* Mg1 O4 Sn1 Zn2 (space group P-42m), +1.6% uniaxial strain along [001]: MACE-MPA-0+D3(BJ) (machine-learned potential) average volume per atom 13.7 A^3/atom
* Ag$_2$S (disilver sulfide) (space group Pn-3m): PET-MAD-S 1.6 (machine-learned potential) E$_f$ -0.08 eV/atom [lab value: Ag2S (α orthorhombic, P21/c): formation enthalpy -32.59 kJ/mol (298.15 K)]
* ScTi3C4 (space group Cmmm): DFT (PBE) D(E) averaged from about 0.2 eV below to about 0.2 eV above E$_F$ 0.270 states/eV per atom
* Pb4 S1 Se3 (space group P4/mmm), -1.5% uniaxial strain along [001]: DFT (PBE) (remark: without LO-TO splitting) ω$_{max}$(Γ) 181 1/cm
* Pt1 S1 Se1, 2D sheet, +2.4% biaxial strain in its plane: CHGNet 0.3.0 (machine-learned potential) strain energy per atom 5.497 meV/atom, avg. in-plane σ$_{2D}$ (tension > 0) 0.905 N/m
* Mg1 S2 Sn1 (space group P4/nmm), at 4 GPa: r2SCAN+rVV10 lattice constant a 4.829 Å, c-axis length 7.594 Å, mass density 3.885 g/cm^3, mean nearest-neighbour (NN) spacing 2.559 Å, min. Mg–1NN distance 2.442 Å, first-shell Mg bond distance (max.) 2.442 Å
* InGaPSb (space group P3m1), +2% biaxial strain in the (0001) plane, other dimensions held: DFT (PBE) D(E) averaged from about 0.2 eV below to about 0.2 eV above E$_F$ 0.150 states/eV per atom, strain energy per atom 7.282 meV/atom, avg. in-plane stress (+ = tension) 1.949 GPa, Fermi-surface average of v$_F$ 3.065 10⁵ m/s
* SrCa3Zn2N4 (space group Amm2), +1.5% biaxial strain in the (001) plane, other dimensions held: DFT (r2SCAN) direction-averaged hole mass m$_h$ (harmonic mean) 0.821 m0, strain energy per atom 3.868 meV/atom, avg. in-plane stress (+ = tension) 2.491 GPa